Sc5Ta2B12 in #10 was studied in DFT (r2SCAN), where its maximum phonon frequency ω_max at the Gamma point (no NAC) equals 847 cm-1, its minimum optical vibrational frequency equals 51 cm-1 and its RMS phonon frequency equals 527 cm-1.

Within DFT (PBEsol), the (010) surface of Ni12B3P in #6 (spin polarization neglected) is found to have a surface energy per unit area of 2.64 J m⁻².

Si8BC8P in #156 was studied in HSE06 with spin-orbit coupling where it matters, averaged at 300 K, over all directions, where its average hole effective mass (HSE06) equals 0.71 mₑ.

Within G₀W₀@r2SCAN, TaTc in #221 (start: r²SCAN) is found to have a quasiparticle residue Z_F at the Fermi surface in G₀W₀ starting from r2SCAN of 0.74, a quasiparticle band narrowing at the Fermi energy (G₀W₀ on top of r²SCAN) of 2 % and a G0W0 occupied bandwidth (r2SCAN starting point) of 8.27 eV.